- hydroxylated α-Al2O3(0001) surface with 15.3 bridging OH groups per nm², O atom (bonded to C and Ta; accepting 2 H bonds from O; one of 5 alike) of intact adsorbed Ta(OEt)5, coverage 0.73 per nm²: HSE06 ΔSCF on r²SCAN+rVV10 geometries (remark: not checked against measurements) core-level O 1s binding-energy shift (relative to O bonded to C and Ta in gaseous Ta(OEt)5) -1.02 eV
- hydroxylated m-ZrO2(-111) slab with 4.5 bridge-bonded OH per nm² of surface, O atom (bonded to S, and to Zr of the surface) of intact adsorbed MeSO3H, coverage 0.75 per nm²: PBEsol ΔSCF on r²SCAN+rVV10 geometries (remark: not checked against measurements; at best metastable, as a reacted form is lower; a bond of the surface opens) O 1s binding energy minus that of O bonded to S in gaseous CH3SO3H -1.33 eV
- monoclinic HfO2(-111) hydroxylated to 2.3 bridged and 2.3 terminal OH groups/nm², O atom (in C3H7AlO; bonded to C and Al, and to Hf of the surface) of the adsorbed product of the step O-H* + O-AlMe(OiPr)* → (O)2Al(OiPr)* + CH4 (earlier: AlMe2(OiPr) monomer binds at O-H and loses Me as CH4), coverage 0.76 per nm²: PBEsol ΔSCF on r²SCAN+rVV10 geometries (remark: not checked against measurements; the product may have lower forms) O 1s CLS vs. the central O of C–O–Al in gaseous Me2AlOiPr -0.16 eV
- α-cristobalite SiO2(101) surface with 4.9 single silanol groups per nm², O atom (in C5H15N2O3Sn; bonded to 2 O) of the adsorbed product of the step O-SnMe(NMe2)2* + O3 → O-Sn(NMe2)2(OOOMe)* (earlier: SnMe(NMe2)3 binds at O-H and loses NMe2 as HNMe2), coverage 0.61 per nm²: PBEsol ΔSCF on r²SCAN+rVV10 geometries (remark: not checked against measurements; the product may have lower forms; less sure, as electrons probably drifted into a level that the hole pulls down) core-level shift of O 1s with respect to the O bonded to 2 O in gaseous O3 -6.58 eV
- amorphous indium zinc oxide with an atomic In:Zn ratio of 2:1, O atom (of a hydroxyl; neighbours Zn at 1.98 Å (which has 4 O), In at 2.09 Å (5 O), In at 2.52 Å (6 O); H at 0.977 Å; 0.98 Å from the defect) at interstitial H (charge -1; as a hydroxyl; nearest metals In at 2.4 Å, In at 2.5 Å, In at 2.6 Å, Zn at 2.6 Å and In at 2.9 Å): HSE06 ΔSCF on r²SCAN geometries (remark: a learned potential made the glass; the structure isn't a minimum in HSE06; it may ionize in a larger cell; metals trap two of the electrons, and in HSE06 such forms are almost never as stable as charge +1; includes a lasting rearrangement of the glass; without the cell's charged background, about 0.2 eV higher per unit of positive charge) EB(O 1s) − ⟨EB(O 1s, defect-free film)⟩ 1.33 eV
- bare CoSi2(111), ending in a Si-Co-Si trilayer, O atom (bonded to C and Ti) of intact adsorbed Ti(OMe)4, coverage 0.91 per nm²: RPBE ΔSCF on r²SCAN+rVV10 geometries (remark: not checked against measurements; the hole is probably overscreened in this small cell) core-level O 1s binding-energy shift (relative to O bonded to C and Ti in gaseous Ti(OMe)4, after adding the adsorbate-free surface's work function) -0.19 eV
- a-Al2O3/a-In3GaZn2O8 stack, O atom (bonded to 1 N at 1.42 Å and 2 In at 2.17 to 2.23 Å; bonded to the added N; 6.9 Å into the amorphous In3GaZn2O8 from the other interface) at an O vacancy with added N (charge +4; spin moment 1 μB; 6.9 Å into the amorphous In3GaZn2O8 from the interface) in a stack: HSE06 ΔSCF (remark: atoms' shifts narrowly missed their lab check; one small model of the interface; the mean of any spin-split line; includes a wider rearrangement of the stack; an unsure alignment; atoms move off their sites) EB − ⟨EB⟩ for O 1s (average taken inside the amorphous In3GaZn2O8 without the defect) 3.32 eV
- a-Hf0.5Zr0.5O2/a-SiO2 stack, O atom (bonded to 3 Zr at 2.06 to 2.13 Å; 3.1 Å from the defect's centre; 5.5 Å into the amorphous Hf0.5Zr0.5O2 from the interface) at interstitial H (charge -2; spin moment 1 μB; 4.5 Å into the amorphous Hf0.5Zr0.5O2 from the interface) in a stack: HSE06 ΔSCF (remark: atoms' shifts narrowly missed their lab check; one small model of the interface; the mean of any spin-split line; includes a wider rearrangement of the stack) ΔBE (O 1s, same atom, with defect minus without) -0.13 eV
- rutile TiO2 (P42/mnm), F on O's site next to Mg on Ti's site, charge -1, atom: O with 2 Ti at 1.85 to 1.89 Å and 1 Mg at 2.04 Å, 2.0 Å from the defect: HSE06 ΔSCF on r²SCAN geometries (remark: such values missed their lab check) binding-energy shift of the O 1s photoemission peak from its position in the defect-free material -0.23 eV
- nitrogen-containing SiO2 on the ±(0001) surfaces of 4H-SiC, O atom (bonded to 2 Si at 1.58 to 1.69 Å with an angle of 145°; 2.2 Å from the defect's centre; 0.9 Å into the amorphous SiO2 from the interface at the C face (000-1) of 4H-SiC) at interstitial H (charge -1; 0.2 Å into the amorphous SiO2 from the interface at the C face (000-1) of 4H-SiC) in a stack: HSE06 ΔSCF (remark: atoms' shifts narrowly missed their lab check; one small model of the interface; atoms move off their sites) EB − ⟨EB⟩ for O 1s (average taken inside the amorphous SiO2 without the defect) -1.86 eV
- amorphous oxide with a metal composition of In:Ga:Zn = 1:4:1, O atom (neighbours Ga at 1.77 Å (which has 4 O), Zn at 1.89 Å (3 O), Zn at 1.97 Å (4 O); 2.94 Å from the defect) at an O vacancy (charge +2; the missing O was bonded to 3 Ga; nearest metals Ga at 2.3 Å, Ga at 2.3 Å, Ga at 2.9 Å, Zn at 3.0 Å and Ga at 3.0 Å): LAK ΔSCF on r²SCAN geometries (remark: not checked against measurements; a learned potential made the glass; includes a lasting rearrangement of the glass; without the cell's charged background, about 0.2 eV higher per unit of positive charge) EB(O 1s) − ⟨EB(O 1s, defect-free film)⟩ 0.23 eV
- amorphous ZrO2 on amorphous Al2O3, O atom (bonded to 3 Al at 1.73 to 1.83 Å; 4.3 Å from the defect's centre; 3.1 Å into the amorphous Al2O3 from the interface) at an O vacancy (charge 0; 0.5 Å into the amorphous Al2O3 from the interface) in a stack: PBEsol ΔSCF on HSE06 geometries (remark: atoms' shifts narrowly missed their lab check; one small model of the interface; includes this model's interface dipole) EB − ⟨EB⟩ for O 1s (average taken inside the amorphous ZrO2 without the defect) 0.59 eV, initial-state part of ΔEB(O 1s) w.r.t. the mean EB of interior sites in amorphous ZrO2 with the defect absent -0.80 eV, screening contribution to the O 1s binding-energy shift with respect to the average inside the a-ZrO2 without the defect 1.39 eV